DFT results

Q: What does HSE give for molybdenum at an interstitial site in hexagonal gallium nitride (charge +1, spin 1/2, about C3v symmetry, nucleus: Ga with 4 N at 1.92 to 1.95 Å, 4.13 Å from the atom with the most spin, mean of 3 alike) (remark: the isotropic part lacks core polarization)?
A: The isotropic hyperfine parameter a(⁶⁹Ga) is -6.89 MHz and the anisotropic part (A∥ − a_iso)/2 of the ⁶⁹Ga hyperfine interaction is 0.85 MHz.